compound; symmetry; theory; energy of mixing from CdIn2SiAs4 and CdGa2SiAs4 in the I-42m structure [meV/atom]
CdInGaSiAs4; I-4; vdW-DF3-opt2; -1.506